First-principles data

rock-salt InP in Fm-3m, +1% biaxial strain in the (110) plane; DFT-r2SCAN; density 5.760 g/cm3; mean nearest-neighbour (NN) spacing 2.752 Å; minimum distance from P to its nearest neighbors 2.752 Å; maximum first-shell P–neighbour separation r_max 2.775 Å; strain perpendicular to the (110) plane -0.694 % [experimental value: unstrained InP (cubic, F-43m): density 4.79 g/cm³]